First-principles data

formula  system  theory  remark  adsorption energy E$_{ads}$ (negative = exothermic) [eV]
Si(nPr)Cl3 adsorbed on bare Mo(110)  coverage 0.89 per nm², intact  r2SCAN+rVV10  this method missed its lab check; at best metastable, as a reacted form is lower in r2SCAN+rVV10  -1.02